DFT results

crystal & space group & experiment & functional & theoretical density [g/cm3] & mean NN distance [angstrom] & unit-cell edge length a [angstrom] & avg. NN distance at the P site (4 neighbors) [angstrom] \\
\hline
pyrite-type PtP2 & Pa-3 & density = 9.01 g/cm³ (298 K), a = 5.694 Å (C2, powder, X-ray diffraction) & r²SCAN & 9.096 & 2.256 & 5.726 & 2.349 \\